DFT results

Formula & Symmetry & System & Functional & Remark & Result & lab value \\
\hline
TiTa2Nb2 & C2/m & (110) facet, 13.0 Å film & HSE06 hybrid DFT & - & density of states within about 0.2 eV of the Fermi level 0.985 states/eV per atom & - \\
EuCrO4 & I41/amd & (100) facet, 3.6 Å film & SOGGA & doubtful: it includes the strain energy of another functional's geometry & surface energy 0.5 J/m2 & - \\
TaW5Mo & Fmm2 & - & vdW-DF2 & - & density of states within about 0.4 eV of the Fermi level 0.472 states/eV per atom & - \\
YHfCoAs2 & P63mc & - & PET-OMat-S+D3(BJ) (machine-learned potential) & - & shear modulus (Hill average) 70.98 GPa; Young's modulus (Hill average) 178.6 GPa; elastic constant C11 224.4 GPa; elastic constant C12 105.9 GPa; elastic constant C13 68.96 GPa; elastic constant C33 185.2 GPa & - \\
CoPt & I41/amd & - & HSE06 hybrid DFT & doubtful: the run may have ended in a false, metastable or unconverged electronic or spin state & magnetic moment 1.3 μB/atom & CoPt (L1_0, P4/mmm): saturation moment per atom 0.95 μB (sample only partially ordered, neutron diffraction) \\
CdIn2S2Se2 & C2 & Pb replacing In (site 1 of 2), 1 in 10 & r2SCAN+rVV10 & - & net spin moment of the cell 1 μB; largest spin moment on one atom 0.169 μB & - \\
FePt2 & I4/mmm & (001) surface, 11.3 Å film & HSEsol & - & computed band gap 0.0 eV & - \\
Pd6SnSb2 & P-62m & neutral vacant Pd site (12-fold site), 27-atom cell, from the pure elements & SevenNet-l3i5 (machine-learned potential) & - & formation energy 0.8 eV & - \\